First-principles data

Within HSE12s, Cs5CuAs2 (#166) is found to have a calculated band gap of 1.37 eV.